{"formula": "W2MoGeSi5", "sg": "Cm", "xc": "PET-MAD-S 1.6 (machine-learned potential)", "mean atomic volume [Å^3/atom]": 14}